(110)-oriented Pd2TiSc surface (P4/mmm, No. 123), 6.7 Å film by GGA-PBEsol -> work function 3.81 eV
Tl9GdTe6 (I4/m, No. 87) by HSE (remark: doubtful) -> theoretical widest gap near the Fermi level 0.630 eV, theoretical gap between filled and empty levels 0.630 eV